formula; system; functional; remark; ¹⁷O quadrupole coupling C_Q (eQV_zz/h) [MHz]
amorphous InGaZnO4; "O atom (bonded to 2 In, 1 Ga and 1 Zn; 2.58 Å from the defect) at an O vacancy (charge 0; the missing O was bonded to 1 In, 2 Ga and 1 Zn; nearest metals In at 1.6 Å, Zn at 2.0 Å, Ga at 2.3 Å, Ga at 2.5 Å and Ga at 2.8 Å)"; HSE06 on r2SCAN geometries; "such values missed their lab check; a learned potential made the glass"; 4.74